r2SCAN+rVV10 predicts that a free-standing (101) film of 6 cation layers cut from rutile (P42/mnm) TiO2 (2×1 cell, with 7 H2O taken up on each face per 50 Å² cell) (remark: not checked against measurements; some molecules are loosely bound and turn easily; sensitive to the arrangement of H) has a mean bond length of O bound to 2 cations (at the face with the lower vacuum level) of 1.85 Å, a mean Bader charge of O bound to 2 cations (at the face with the lower vacuum level) of -1.13 e, a mean bond length of O bound to 3 cations (at the face with the lower vacuum level) of 1.97 Å, a mean Bader charge of O bound to 3 cations (at the face with the lower vacuum level) of -1.19 e, a mean bond length of OH bound to 1 cation (at the face with the lower vacuum level) of 1.95 Å and a mean Bader charge of OH bound to 1 cation (at the face with the lower vacuum level) of -0.62 e.